First-principles data

## perovskite SrTiO3 with 6 La for Sr and 6 Al for Ti in 8 formula units, one quasi-random cell, stress-free, space group Ama2, pseudocubic axes a ≤ b ≤ c
r2SCAN+rVV10 results
remark: this method missed its lab check; omits the quantum motion that keeps real SrTiO3 non-polar
soft TO mode frequency for E ∥ a: 167 cm^-1
frequency of the soft mode polarized along b: 171 cm^-1
soft phonon frequency for polarization along c: 171 cm^-1
relative weight of the soft mode in the phonon part of the permittivity (E ∥ a): 0.52
fraction of the b-axis ionic permittivity due to the soft mode: 0.27
relative contribution of the soft mode to the lattice dielectric constant along c: 0.27

## KTaO$_3$ (perovskite), coherent (001) layer, biaxial misfit strain u$_m$ = +3%, Amm2 phase, pseudo-cubic axes ordered a ≤ b
r2SCAN+rVV10 results
remark: this method missed its lab check; r2SCAN+rVV10 missed a lab check of how strain shifts anatase's soft mode; the soft mode is very sensitive to the pseudopotentials
soft TO mode frequency for E ∥ a: 225 cm^-1
frequency of the soft mode polarized along b: 225 cm^-1
soft phonon frequency for polarization along c: 230 cm^-1
relative weight of the soft mode in the phonon part of the permittivity (E ∥ a): 0.46
fraction of the b-axis ionic permittivity due to the soft mode: 0.44
relative contribution of the soft mode to the lattice dielectric constant along c: 0.86

## perovskite (BaTiO$_3$)_8 containing 5 substitutional Sn at Ti positions, one quasi-random cell, stress-free, space group Amm2, pseudocubic axes a ≤ b ≤ c
r2SCAN+rVV10 results
remark: this method missed its lab check
soft TO mode frequency for E ∥ a: 150 cm^-1
frequency of the soft mode polarized along b: 256 cm^-1
soft phonon frequency for polarization along c: 256 cm^-1
relative weight of the soft mode in the phonon part of the permittivity (E ∥ a): 0.12
fraction of the b-axis ionic permittivity due to the soft mode: 0.10
relative contribution of the soft mode to the lattice dielectric constant along c: 0.10

## TiO$_2$ (anatase, 8 f.u.) with 1 of the Ti sites occupied by Ca and 1 of the O sites vacant, lowest in energy of the configurations sampled, Cm structure relaxed to zero stress, undistorted anatase axes a ≤ b
PBEsol results
remark: the same calculation in r2SCAN+rVV10 missed its lab check; the anatase cell is probably only metastable; the cell is polar, so this may be a frozen ferroelectric's response
soft TO mode frequency for E ∥ a: 62 cm^-1
frequency of the soft mode polarized along b: 100 cm^-1
soft phonon frequency for polarization along c: 352 cm^-1
relative weight of the soft mode in the phonon part of the permittivity (E ∥ a): 0.19
fraction of the b-axis ionic permittivity due to the soft mode: 0.18
relative contribution of the soft mode to the lattice dielectric constant along c: 0.18

## MgO (halite structure), fully strained (001)-oriented film on VN, I4/mmm symmetry, pseudocubic axes a ≤ b
LDA results
remark: the same calculation in r2SCAN+rVV10 missed its lab check; r2SCAN+rVV10 missed a lab check of how strain shifts anatase's soft mode
soft TO mode frequency for E ∥ a: 509 cm^-1
frequency of the soft mode polarized along b: 509 cm^-1
soft phonon frequency for polarization along c: 339 cm^-1
relative weight of the soft mode in the phonon part of the permittivity (E ∥ a): 1
fraction of the b-axis ionic permittivity due to the soft mode: 1
relative contribution of the soft mode to the lattice dielectric constant along c: 1

## SrHfO$_3$ (perovskite), orthorhombic Pnma film, (001) epitaxy, isotropic in-plane strain +3%, pseudocubic axes b ≥ a
PBEsol results
remark: the same calculation in r2SCAN+rVV10 missed its lab check; r2SCAN+rVV10 missed a lab check of how strain shifts anatase's soft mode
soft TO mode frequency for E ∥ a: 86 cm^-1
frequency of the soft mode polarized along b: 86 cm^-1
soft phonon frequency for polarization along c: 108 cm^-1
relative weight of the soft mode in the phonon part of the permittivity (E ∥ a): 0.20
fraction of the b-axis ionic permittivity due to the soft mode: 0.20
relative contribution of the soft mode to the lattice dielectric constant along c: 0.39

## TiO$_2$ (rutile phase, 8-f.u. supercell, 1 Ti replaced with Zr), (101) film coherently strained to RuO$_2$, space group P1, axes of the ideal rutile cell
LDA results
remark: the same calculation in r2SCAN+rVV10 missed its lab check; functionals disagree on whether it's polar; for one orientation of the dopants; the cell is polar, so this may be a frozen ferroelectric's response; r2SCAN+rVV10 missed a lab check of how strain shifts anatase's soft mode; undoped rutile TiO2 comes out much too soft
soft TO mode frequency for E ∥ a: 26 cm^-1
frequency of the soft mode polarized along b: 43 cm^-1
soft phonon frequency for polarization along c: 43 cm^-1
relative weight of the soft mode in the phonon part of the permittivity (E ∥ a): 0.16
fraction of the b-axis ionic permittivity due to the soft mode: 0.48
relative contribution of the soft mode to the lattice dielectric constant along c: 0.22

## rutile TiO2 with 2 Sn for Ti in 8 formula units, one quasi-random cell, stress-free, space group P1, the ideal rutile cell's axes a ≤ b
LDA results
remark: the same calculation in r2SCAN+rVV10 missed its lab check; functionals disagree on how polar it is; the cell is polar, so this may be a frozen ferroelectric's response; undoped rutile TiO2 comes out much too soft
soft TO mode frequency for E ∥ a: 51 cm^-1
frequency of the soft mode polarized along b: 47 cm^-1
soft phonon frequency for polarization along c: 252 cm^-1
relative weight of the soft mode in the phonon part of the permittivity (E ∥ a): 0.19
fraction of the b-axis ionic permittivity due to the soft mode: 0.27
relative contribution of the soft mode to the lattice dielectric constant along c: 0.37

## SmScO$_3$ (perovskite), orthorhombic Pnma, fully relaxed, pseudocubic setting with a ≤ b ≤ c
r2SCAN+rVV10 results
remark: this method missed its lab check
soft TO mode frequency for E ∥ a: 144 cm^-1
frequency of the soft mode polarized along b: 171 cm^-1
soft phonon frequency for polarization along c: 171 cm^-1
relative weight of the soft mode in the phonon part of the permittivity (E ∥ a): 0.56
fraction of the b-axis ionic permittivity due to the soft mode: 0.28
relative contribution of the soft mode to the lattice dielectric constant along c: 0.28

## perovskite (SrTiO$_3$)_4 containing 1 substitutional Ba at Sr positions, (001) film at -3% biaxial strain, space group Cmm2, pseudocubic axes a ≤ b
r2SCAN+rVV10 results
remark: this method missed its lab check; for one orientation of the dopants; the cell is polar, so this may be a frozen ferroelectric's response; r2SCAN+rVV10 missed a lab check of how strain shifts anatase's soft mode; omits the quantum motion that keeps real SrTiO3 non-polar
soft TO mode frequency for E ∥ a: 173 cm^-1
frequency of the soft mode polarized along b: 83 cm^-1
soft phonon frequency for polarization along c: 77 cm^-1
relative weight of the soft mode in the phonon part of the permittivity (E ∥ a): 0.14
fraction of the b-axis ionic permittivity due to the soft mode: 0.22
relative contribution of the soft mode to the lattice dielectric constant along c: 0.37

## coherent rutile TiO$_2$/HfO$_2$ multilayer with periodic (100) stacking, cation planes per layer: 3/1, stress: 0, space group: P2, axes: ideal rutile
PBEsol results
remark: the same calculation in r2SCAN+rVV10 missed its lab check; the cell is polar, so this may be a frozen ferroelectric's response; undoped rutile TiO2 comes out much too soft
soft TO mode frequency for E ∥ a: 161 cm^-1
frequency of the soft mode polarized along b: 161 cm^-1
soft phonon frequency for polarization along c: 188 cm^-1
relative weight of the soft mode in the phonon part of the permittivity (E ∥ a): 0.35
fraction of the b-axis ionic permittivity due to the soft mode: 0.30
relative contribution of the soft mode to the lattice dielectric constant along c: 0.15

## 8-formula-unit SrTiO$_3$ perovskite supercell with 1 Sc substituted for Ti and 1 F for O, zero-stress geometry with Cm symmetry, lowest-energy atomic arrangement found, axes chosen so that a$_{pc}$ ≤ b$_{pc}$ ≤ c$_{pc}$
PBEsol results
remark: the same calculation in r2SCAN+rVV10 missed its lab check; the cell is polar, so this may be a frozen ferroelectric's response; omits the quantum motion that keeps real SrTiO3 non-polar
soft TO mode frequency for E ∥ a: 35 cm^-1
frequency of the soft mode polarized along b: 35 cm^-1
soft phonon frequency for polarization along c: 125 cm^-1
relative weight of the soft mode in the phonon part of the permittivity (E ∥ a): 0.40
fraction of the b-axis ionic permittivity due to the soft mode: 0.40
relative contribution of the soft mode to the lattice dielectric constant along c: 0.12

## TiO$_2$ in the anatase structure with Ti-site substitution of 6 Sn per 8 f.u., single stress-free SQS cell, C2/m, axes as in undistorted anatase, a ≤ b
r2SCAN+rVV10 results
remark: this method missed its lab check
soft TO mode frequency for E ∥ a: 259 cm^-1
frequency of the soft mode polarized along b: 264 cm^-1
soft phonon frequency for polarization along c: 425 cm^-1
relative weight of the soft mode in the phonon part of the permittivity (E ∥ a): 0.23
fraction of the b-axis ionic permittivity due to the soft mode: 0.46
relative contribution of the soft mode to the lattice dielectric constant along c: 0.65

## TiO$_2$ (rutile phase, 8-f.u. supercell, 1 Ti replaced with Ge), (110) film, -2% biaxial strain, space group C2/m, ideal rutile axes with a ≤ b
PBEsol results
remark: the same calculation in r2SCAN+rVV10 missed its lab check; for one orientation of the dopants; r2SCAN+rVV10 missed a lab check of how strain shifts anatase's soft mode; undoped rutile TiO2 comes out much too soft
soft TO mode frequency for E ∥ a: 79 cm^-1
frequency of the soft mode polarized along b: 79 cm^-1
soft phonon frequency for polarization along c: 225 cm^-1
relative weight of the soft mode in the phonon part of the permittivity (E ∥ a): 0.18
fraction of the b-axis ionic permittivity due to the soft mode: 0.18
relative contribution of the soft mode to the lattice dielectric constant along c: 0.30

## perovskite SrTiO3 with 1 Y for Ti and 1 interstitial H in 8 formula units, lowest arrangement found, stress-free, space group P1, pseudocubic axes a ≤ b ≤ c
LDA results
remark: the same calculation in r2SCAN+rVV10 missed its lab check; the cell is polar, so this may be a frozen ferroelectric's response; omits the quantum motion that keeps real SrTiO3 non-polar
soft TO mode frequency for E ∥ a: 199 cm^-1
frequency of the soft mode polarized along b: 133 cm^-1
soft phonon frequency for polarization along c: 52 cm^-1
relative weight of the soft mode in the phonon part of the permittivity (E ∥ a): 0.12
fraction of the b-axis ionic permittivity due to the soft mode: 0.13
relative contribution of the soft mode to the lattice dielectric constant along c: 0.17

## TiO$_2$ in its rutile form, (101) film strained 50% of the way to the lattice of IrO2, space group P21/c, the ideal rutile cell's axes
LDA results
remark: the same calculation in r2SCAN+rVV10 missed its lab check; r2SCAN+rVV10 missed a lab check of how strain shifts anatase's soft mode; undoped rutile TiO2 comes out much too soft
soft TO mode frequency for E ∥ a: 127 cm^-1
frequency of the soft mode polarized along b: 143 cm^-1
soft phonon frequency for polarization along c: 127 cm^-1
relative weight of the soft mode in the phonon part of the permittivity (E ∥ a): 0.76
fraction of the b-axis ionic permittivity due to the soft mode: 0.96
relative contribution of the soft mode to the lattice dielectric constant along c: 0.26

## rocksalt MgO with 4 Mg replaced by Be in a supercell of 16 formula units, one special quasirandom structure, stress-free, space group P1, pseudo-cubic axes ordered a ≤ b ≤ c
LDA results
remark: the same calculation in r2SCAN+rVV10 missed its lab check
soft TO mode frequency for E ∥ a: 387 cm^-1
frequency of the soft mode polarized along b: 387 cm^-1
soft phonon frequency for polarization along c: 397 cm^-1
relative weight of the soft mode in the phonon part of the permittivity (E ∥ a): 0.18
fraction of the b-axis ionic permittivity due to the soft mode: 0.10
relative contribution of the soft mode to the lattice dielectric constant along c: 0.07

## perovskite BaTiO$_3$ with 1 V_Ti + 2 V_O per 8 f.u., zero-stress geometry with Cm symmetry, lowest-energy atomic arrangement found, axes chosen so that a$_{pc}$ ≤ b$_{pc}$ ≤ c$_{pc}$
PBEsol results
remark: the same calculation in r2SCAN+rVV10 missed its lab check; the cell is polar, so this may be a frozen ferroelectric's response
soft TO mode frequency for E ∥ a: 122 cm^-1
frequency of the soft mode polarized along b: 122 cm^-1
soft phonon frequency for polarization along c: 146 cm^-1
relative weight of the soft mode in the phonon part of the permittivity (E ∥ a): 0.27
fraction of the b-axis ionic permittivity due to the soft mode: 0.27
relative contribution of the soft mode to the lattice dielectric constant along c: 0.11

## TiO$_2$ (anatase, 8 f.u.) with 4 of the O sites occupied by F and 1 of the Ti sites vacant, energetically preferred among sampled configurations, mechanically free, P2 structure, axes a ≤ b of the anatase parent cell
r2SCAN+rVV10 results
remark: this method missed its lab check
soft TO mode frequency for E ∥ a: 75 cm^-1
frequency of the soft mode polarized along b: 75 cm^-1
soft phonon frequency for polarization along c: 351 cm^-1
relative weight of the soft mode in the phonon part of the permittivity (E ∥ a): 0.10
fraction of the b-axis ionic permittivity due to the soft mode: 0.10
relative contribution of the soft mode to the lattice dielectric constant along c: 0.13

## rutile-phase TiO$_2$ doped substitutionally with 1 Nd in place of Ti and interstitially with 1 H per 8 formula units, lowest-energy configuration found, relaxed to zero stress, space group P1, parent rutile axes with a ≤ b
PBEsol results
remark: the same calculation in r2SCAN+rVV10 missed its lab check; the rutile cell is partly reconstructed; the cell is polar, so this may be a frozen ferroelectric's response; undoped rutile TiO2 comes out much too soft
soft TO mode frequency for E ∥ a: 212 cm^-1
frequency of the soft mode polarized along b: 212 cm^-1
soft phonon frequency for polarization along c: 119 cm^-1
relative weight of the soft mode in the phonon part of the permittivity (E ∥ a): 0.23
fraction of the b-axis ionic permittivity due to the soft mode: 0.21
relative contribution of the soft mode to the lattice dielectric constant along c: 0.39

## KNbO$_3$ (perovskite), (001) epilayer with 0% biaxial strain, sp. gr. R3m, pseudocubic a ≤ b
PBEsol results
remark: the same calculation in r2SCAN+rVV10 missed its lab check; the cell is polar, so this may be a frozen ferroelectric's response; r2SCAN+rVV10 missed a lab check of how strain shifts anatase's soft mode
soft TO mode frequency for E ∥ a: 201 cm^-1
frequency of the soft mode polarized along b: 201 cm^-1
soft phonon frequency for polarization along c: 203 cm^-1
relative weight of the soft mode in the phonon part of the permittivity (E ∥ a): 0.54
fraction of the b-axis ionic permittivity due to the soft mode: 0.54
relative contribution of the soft mode to the lattice dielectric constant along c: 0.71

## anatase TiO$_2$ supercell of 8 formula units with 1 Nd substituting for Ti and 1 F for O, lowest in energy of the configurations sampled, Cm structure relaxed to zero stress, undistorted anatase axes a ≤ b
PBEsol results
remark: the same calculation in r2SCAN+rVV10 missed its lab check; the cell is polar, so this may be a frozen ferroelectric's response
soft TO mode frequency for E ∥ a: 127 cm^-1
frequency of the soft mode polarized along b: 27 cm^-1
soft phonon frequency for polarization along c: 298 cm^-1
relative weight of the soft mode in the phonon part of the permittivity (E ∥ a): 0.14
fraction of the b-axis ionic permittivity due to the soft mode: 0.82
relative contribution of the soft mode to the lattice dielectric constant along c: 0.13

## rutile-type TiO$_2$ with 2 substitutional Al on the Ti sublattice and 1 vacancy on the O sublattice per 8-formula-unit cell, most stable configuration found, (101)-oriented film pseudomorphic on MoO$_2$, P1 symmetry, axes of the ideal rutile cell
r2SCAN+rVV10 results
remark: this method missed its lab check; the cell is polar, so this may be a frozen ferroelectric's response; r2SCAN+rVV10 missed a lab check of how strain shifts anatase's soft mode; undoped rutile TiO2 comes out much too soft
soft TO mode frequency for E ∥ a: 96 cm^-1
frequency of the soft mode polarized along b: 96 cm^-1
soft phonon frequency for polarization along c: 96 cm^-1
relative weight of the soft mode in the phonon part of the permittivity (E ∥ a): 0.18
fraction of the b-axis ionic permittivity due to the soft mode: 0.21
relative contribution of the soft mode to the lattice dielectric constant along c: 0.12

## perovskite (BaZrO$_3$)_8 containing 1 substitutional Ca at Ba positions, stress-free, space group Pm, pseudocubic axes a ≤ b ≤ c
r2SCAN+rVV10 results
remark: this method missed its lab check; the cell is polar, so this may be a frozen ferroelectric's response
soft TO mode frequency for E ∥ a: 121 cm^-1
frequency of the soft mode polarized along b: 125 cm^-1
soft phonon frequency for polarization along c: 213 cm^-1
relative weight of the soft mode in the phonon part of the permittivity (E ∥ a): 0.29
fraction of the b-axis ionic permittivity due to the soft mode: 0.14
relative contribution of the soft mode to the lattice dielectric constant along c: 0.42

## TiO$_2$ (anatase, 8 f.u.) with 2 of the Ti sites occupied by Al and 1 of the O sites vacant, lowest arrangement found, (001) film at +2% biaxial strain, space group P-1, the ideal anatase cell's axes a ≤ b
LDA results
remark: the same calculation in r2SCAN+rVV10 missed its lab check; r2SCAN+rVV10 missed a lab check of how strain shifts anatase's soft mode
soft TO mode frequency for E ∥ a: 378 cm^-1
frequency of the soft mode polarized along b: 60 cm^-1
soft phonon frequency for polarization along c: 60 cm^-1
relative weight of the soft mode in the phonon part of the permittivity (E ∥ a): 0.14
fraction of the b-axis ionic permittivity due to the soft mode: 0.32
relative contribution of the soft mode to the lattice dielectric constant along c: 0.25

## anatase TiO$_2$ co-doped with 1 Sc and 1 V on Ti sites per 8 formula units, lowest-energy config. found, stress = 0, SG P$\bar{4}$2m, ideal anatase axes, a ≤ b
LDA results
remark: the same calculation in r2SCAN+rVV10 missed its lab check
soft TO mode frequency for E ∥ a: 194 cm^-1
frequency of the soft mode polarized along b: 194 cm^-1
soft phonon frequency for polarization along c: 312 cm^-1
relative weight of the soft mode in the phonon part of the permittivity (E ∥ a): 0.13
fraction of the b-axis ionic permittivity due to the soft mode: 0.13
relative contribution of the soft mode to the lattice dielectric constant along c: 0.58

## perovskite SrHfO$_3$ supercell of 8 formula units with 1 Hf replaced by Y and another 1 by Nb, lowest-energy configuration found, zero stress, space group P$\bar{1}$, pseudocubic axes with a ≤ b ≤ c
r2SCAN+rVV10 results
remark: this method missed its lab check
soft TO mode frequency for E ∥ a: 86 cm^-1
frequency of the soft mode polarized along b: 86 cm^-1
soft phonon frequency for polarization along c: 141 cm^-1
relative weight of the soft mode in the phonon part of the permittivity (E ∥ a): 0.12
fraction of the b-axis ionic permittivity due to the soft mode: 0.19
relative contribution of the soft mode to the lattice dielectric constant along c: 0.13

## perovskite (SrTiO$_3$)_4 containing 1 substitutional Zr at Ti positions, (001) layer strained to match SrRuO$_3$ in plane, space group P4, pseudocubic setting with a ≤ b
r2SCAN+rVV10 results
remark: this method missed its lab check; functionals give different space groups; for one orientation of the dopants; the cell is polar, so this may be a frozen ferroelectric's response; r2SCAN+rVV10 missed a lab check of how strain shifts anatase's soft mode; omits the quantum motion that keeps real SrTiO3 non-polar
soft TO mode frequency for E ∥ a: 40 cm^-1
frequency of the soft mode polarized along b: 40 cm^-1
soft phonon frequency for polarization along c: 165 cm^-1
relative weight of the soft mode in the phonon part of the permittivity (E ∥ a): 0.27
fraction of the b-axis ionic permittivity due to the soft mode: 0.27
relative contribution of the soft mode to the lattice dielectric constant along c: 0.32

## perovskite SrSnO3, stress-free, space group Pnma, pseudocubic axes a ≤ b ≤ c
r2SCAN+rVV10 results
remark: this method missed its lab check
soft TO mode frequency for E ∥ a: 149 cm^-1
frequency of the soft mode polarized along b: 151 cm^-1
soft phonon frequency for polarization along c: 151 cm^-1
relative weight of the soft mode in the phonon part of the permittivity (E ∥ a): 0.30
fraction of the b-axis ionic permittivity due to the soft mode: 0.15
relative contribution of the soft mode to the lattice dielectric constant along c: 0.15

## perovskite BaSnO3, (001) film at -2% biaxial strain, space group I4/mcm, pseudocubic axes a ≤ b
r2SCAN+rVV10 results
remark: this method missed its lab check; r2SCAN+rVV10 missed a lab check of how strain shifts anatase's soft mode
soft TO mode frequency for E ∥ a: 144 cm^-1
frequency of the soft mode polarized along b: 144 cm^-1
soft phonon frequency for polarization along c: 145 cm^-1
relative weight of the soft mode in the phonon part of the permittivity (E ∥ a): 0.27
fraction of the b-axis ionic permittivity due to the soft mode: 0.27
relative contribution of the soft mode to the lattice dielectric constant along c: 0.23

## rutile-type TiO$_2$ with 2 substitutional Y on the Ti sublattice and 1 vacancy on the O sublattice per 8-formula-unit cell, min-energy config. found, (001) film, 0% biaxial strain, SG Imm2, ideal rutile axes, a ≤ b
r2SCAN+rVV10 results
remark: this method missed its lab check; r2SCAN+rVV10 missed a lab check of how strain shifts anatase's soft mode; undoped rutile TiO2 comes out much too soft
soft TO mode frequency for E ∥ a: 251 cm^-1
frequency of the soft mode polarized along b: 251 cm^-1
soft phonon frequency for polarization along c: 123 cm^-1
relative weight of the soft mode in the phonon part of the permittivity (E ∥ a): 0.29
fraction of the b-axis ionic permittivity due to the soft mode: 0.29
relative contribution of the soft mode to the lattice dielectric constant along c: 0.27

## CaZrO$_3$ (perovskite), (001) epilayer with -3% biaxial strain, sp. gr. P21/m, pseudocubic a ≤ b
r2SCAN+rVV10 results
remark: this method missed its lab check; r2SCAN+rVV10 missed a lab check of how strain shifts anatase's soft mode
soft TO mode frequency for E ∥ a: 224 cm^-1
frequency of the soft mode polarized along b: 80 cm^-1
soft phonon frequency for polarization along c: 116 cm^-1
relative weight of the soft mode in the phonon part of the permittivity (E ∥ a): 0.32
fraction of the b-axis ionic permittivity due to the soft mode: 0.50
relative contribution of the soft mode to the lattice dielectric constant along c: 0.37